Q: What does PBEsol give for a (10-10)-oriented Pd$_7$Rh$_2$ surface (space group No. 162) (8.2 Å film)?
A: The E$_{surf}$ is 2.22 J m-2.

Task: estimate the r²SCAN result for a (10-10)-oriented cesium dibromoiodide surface (space group No. 166) (7.4 Å film).
Answer: E$_{surf}$ 0.11 J m-2

Task: estimate the r²SCAN result for a (110)-oriented ordered InP$_{0.5}$Sb$_{0.5}$ surface (space group No. 122) (6.6 Å film).
Answer: E$_{surf}$ 0.59 J m-2

Q: What does HSE06 give for a (001)-oriented CoIr surface (space group No. 141) (9.3 Å film) (remark: doubtful: it includes the strain energy of another functional's geometry)?
A: The E$_{surf}$ is 2.37 J m-2.

Q: What does HSE06 give for a (11-20)-oriented Sn$_2$GeSe$_3$ surface (space group No. 156) (6.2 Å film)?
A: The E$_{surf}$ is 0.29 J m-2.

Q: What does HSEsol give for a (100)-oriented Pt$_3$Si surface (space group No. 62) (13.8 Å film) (remark: doubtful: it includes the strain energy of another functional's geometry)?
A: The E$_{surf}$ is 2.03 J m-2.

Q: What does HISS+SOC give for a (110)-oriented RhLaGe surface (space group No. 109) (6.1 Å film) (remark: doubtful: it includes the strain energy of another functional's geometry)?
A: The E$_{surf}$ is 1.01 J m-2.

Task: estimate the MACE-MPA-0 (machine-learned potential) result for a (001)-oriented Ga$_2$NiCa surface (space group No. 63) (6.9 Å film).
Answer: E$_{surf}$ 1.06 J m-2

Q: What does MEAM (force field) give for the (0001) surface of 9R Li (space group R-3m) (7.4 Å film)?
A: The E$_{surf}$ is 0.37 J m-2.

Q: What does WC give for the (110) surface of HfAuCuIn (space group F-43m) (9.2 Å film) (remark: doubtful: it includes the strain energy of another functional's geometry)?
A: The E$_{surf}$ is 1.39 J m-2.

Task: estimate the HSE06 result for a (010)-oriented Sr$_2$GeNAs surface (space group No. 11) (5.9 Å film).
Answer: E$_{surf}$ 0.51 J m-2

Task: estimate the PBEsol result for a (100)-oriented actinium oxybromide surface (space group No. 129) (8.5 Å film).
Answer: E$_{surf}$ 0.67 J m-2